Computed values

Formula & Space group & System & Method & Result \\
\hline
cubic scandium oxide & Ia-3, cubic & complex of an O vacancy defect and a Mg atom occupying a Sc lattice site, charge +1, on the Sc site with 6 O at 2.08 to 2.16 Å & r²SCAN & Bader charge of one Sc atom 3.2 Å from the defect center 2.01 e; Bader charge of one O atom 3.2 Å from the defect center -1.40 e; Bader charge of one O atom 3.3 Å from the defect center -1.41 e; Bader charge of one Sc atom 3.5 Å from the defect center 2.08 e; avg. Bader charge (2 Sc sites, 3.6 Å from defect center) 2.08 e; Bader charge of one O atom 4.4 Å from the defect center -1.39 e \\
lone scandium adatom on suspended monolayer 1H-WS2 with one W and three of its coordinating S atoms missing, cut from the upper surface & - & where it lands from below & r²SCAN+rVV10 & QB(Sc) 1.60 e; Hirshfeld-partitioned spin magnetization on Sc 0.01 μ_B; total magnetisation 1 μ_B; shortest Sc-S distance 2.38 Å; shortest Sc-W distance 2.90 Å \\
tetragonal strontium titanate & I4/mcm, tetragonal & complex of a Sc atom occupying a Ti lattice site and a Sc atom occupying a Ti lattice site, charge 0, atom: Sc with 6 O at 1.98 to 2.55 Å, part of the defect & r²SCAN & Sc Bader charge q (ground state) 2.02 e \\
Mo (molybdenum) & Im-3m, cubic & Sc substitutional & r²SCAN & net Bader charge of scandium 1.36 e; Sc site moment, m(Sc) 0 μ_B; relaxation volume 2.8 Å3; minimum Sc-Mo distance 2.78 Å \\